Simulation summary

monoclinic HfNbPt4 (C2/m, no. 12) by r²SCAN -> permittivity at 633 nm (ε1) 16, permittivity at 633 nm (ε2) 15
monoclinic La2Mg3Pd2Al (Cm, no. 8) by r²SCAN -> permittivity at 633 nm (ε1) -5.5, permittivity at 633 nm (ε2) 23
monoclinic Ba3Ga2Ge4 (C2/m, no. 12) by r²SCAN -> permittivity at 633 nm (ε1) 9.7, permittivity at 633 nm (ε2) 12
orthorhombic Sr2MgIr2 (Immm, no. 71) by r²SCAN -> permittivity at 633 nm (ε1) 1.3, permittivity at 633 nm (ε2) 13
tetragonal LaZnSi (I-4m2, no. 119) by r²SCAN -> permittivity at 633 nm (ε1) 4.8, permittivity at 633 nm (ε2) 18
pyrite-type NiAs2 (Pa-3, no. 205) by r²SCAN -> permittivity at 633 nm (ε1) 14, permittivity at 633 nm (ε2) 38
CrZnAl2 (I-4m2) by r²SCAN -> permittivity at 633 nm (ε1) 6.3, permittivity at 633 nm (ε2) 21
tetragonal Ti2MnPt (P4/mmm, no. 123) by r²SCAN -> permittivity at 633 nm (ε1) 11, permittivity at 633 nm (ε2) 27
tetragonal SrAg2GaGe (I4mm, no. 107) by r²SCAN -> permittivity at 633 nm (ε1) -2.7, permittivity at 633 nm (ε2) 10
Pd6AuIn2 (C2/m) by r²SCAN -> permittivity at 633 nm (ε1) -8.5, permittivity at 633 nm (ε2) 14
tetragonal Pt6InSn (P4/mmm, no. 123) by r²SCAN -> permittivity at 633 nm (ε1) 3.3, permittivity at 633 nm (ε2) 42
Zr2V4Si3C3 (C2/c) by r²SCAN -> permittivity at 633 nm (ε1) 0.44, permittivity at 633 nm (ε2) 18